DFT results

6-cation-layer α-Al2O3(11-20) slab (corundum, R-3c) in vacuum, Miller indices referred to a 4.8 × 4.8 × 13.0 Å cell, 5 H2O adsorbed per 36 Å² surface cell on each side by r2SCAN+rVV10 (remark: not checked against measurements) → mean bond length in cation layer 1 (counted from the surface, mean of both faces) 1.886 Å, mean bond length in cation layer 2 (counted from the surface, mean of both faces) 1.898 Å, mean bond length in cation layer 3 (counted from the surface, mean of both faces) 1.898 Å
gas-phase reaction Ti(N(CH3)2)2Cl2 → Ti(CH3NCH2)Cl2 + HN(CH3)2 by transition-state theory on PBE0-D3(BJ) with Lindemann falloff (remark: the same calculation in ωB97M-V missed its lab check on main-group rates; the saddle lies below the separated products) → log10 of the rate constant in s⁻¹ (300 °C, in 100 Pa of N2) -1.2
AlMe2Cl adsorbed on bare Si(100), with buckled dimers (p(2×2)), molecular adsorption, coverage 0.85 nm⁻² by ωB97M-V//r2SCAN+rVV10 (remark: the same calculation in r2SCAN+rVV10 missed its lab check; partly dissociated, with a bond stretched by over 18%; counts from the monomer, though the vapour can be largely dimers; at best metastable, as a reacted form is lower in r2SCAN+rVV10) → adsorption energy (negative if bound) -2.07 eV
wurtzite AlN with 8.33% Be on the cation sublattice and 8.33% O on the anion sublattice, zero stress, one Al44Be4N44O4 special quasirandom structure (SQS) by DFT-HSE06 (remark: the same calculation in r2SCAN+rVV10 missed its lab check) → electromechanical coupling kt² 8.0 %
a-As2Se3, reaction As-Se + H2O → As-OH + H-Se of one molecule with one As-Se bond, for one representative 2.5 Å As–Se bond, attacked As coordinated by 3 Se, leaving Se by 2 As, As–Se–As angle 88° by r2SCAN+rVV10 (remark: a learned potential made the glass; the attacked bond doesn't fully break) → computed gap of the cell at Γ (at the transition state) 1.37 eV, computed gap of the cell at Γ (in the product) 1.41 eV
gaseous InH2(OMe)⁺, doublet, cation of: dihydrido(methoxo)indium by ωB97X-D3(BJ) → Hirshfeld charge on the In atom 0.82 e, Hirshfeld charge on each lone H on the central In -0.05 e, Hirshfeld charge on the methoxo ligand 0.28 e, Hirshfeld spin population on the In atom 0.01, Hirshfeld spin population on each lone H on the central In 0.01, Hirshfeld spin population on the methoxo ligand 0.98
α-cristobalite SiO2(101) with 4.9 Si-CH3 per nm², etch step (*O)3Si(CH3) + H2O(g) → (*O)2Si(CH3)(OH) + *OH (H2O breaking the Si-O back bond), 1.63 nm² cell by HSE06-D3(BJ)//r2SCAN+rVV10 with a CCSD(T) cluster correction (remark: not checked against measurements) → adsorption energy before reaction (negative if bound) -0.31 eV, reaction energy (from the separated reactants to the product) 1.15 eV
gallium-doped wurtzite Al0.75Sc0.25N (8.33% of cation sites), single-domain (0001) epitaxial film, 0% biaxial strain, alloy modeled by one Al32Sc12Ga4N48 SQS by DFT-PBEsol (remark: not checked against measurements) → elastic constant C11 309 GPa, elastic constant C12 144 GPa, elastic constant C13 126 GPa, elastic constant C33 232 GPa, elastic constant C44 95 GPa
ruthenium in P6_3/mmc, suspended (10-10)-oriented film, 0.7 nm in thickness,, 6 atomic planes, Ru termination top and bottom with bulk-truncated d12 = 0.78 Å, ordered O adsorption on the top side, coverage 8.7 atoms/nm², 300 K, I ∥ [0001] by PBEsol on rescaled r2SCAN geometries (remark: not checked against measurements; functionals differ widely on its moments) → ballistic conductance per width 7.13 G₀/nm, ballistic conductance per cross-sectional area 0.790 ×10¹⁵ S/m², ratio to the bulk's ballistic conductance per area 0.466, ratio to the bulk's conductivity (at the same constant relaxation time) 0.149, share of the ballistic conductance in the majority spin channel 55 %, ratio to the clean film's ballistic conductance (along the same crystal direction) 0.548
Nb3Ru5B2 in P4/mbm, r2SCAN-relaxed structure by r2SCAN + spin-orbit coupling → mean Fermi velocity 4.75 ×10⁵ m/s
low-density a-InGaZnO4 (ρ = 5.24 g/cm³), O atom (bonded to 1 In, 2 Ga and 1 Zn; 3.61 Å from the defect) at interstitial H (charge +1; as a hydroxyl; nearest metals Zn at 2.5 Å, In at 2.7 Å, Ga at 3.2 Å, Ga at 3.4 Å and Zn at 3.5 Å) by HSE06 on r2SCAN geometries (remark: such values missed their lab check; a learned potential made the glass) → quadrupole coupling C_Q of ¹⁷O -3.15 MHz
gaseous Sn(NCO)4, name: tetrakis(isocyanato)tin by ωB97X-D3(BJ) → zero-point energy 1.463 eV